Simulation summary

crystal  space group  functional  result
Cu3O12SrTi4  Im-3, #204  HSE06  calculated minimum vertical gap between the valence and conduction bands 3.36 eV; ρ 5.40 g/cm³; energy relative to the most stable decomposition products 20 meV atom⁻¹
HLaO2SeSr  R-3m, #166  optB86b-vdW  calculated band gap Eg 1.95 eV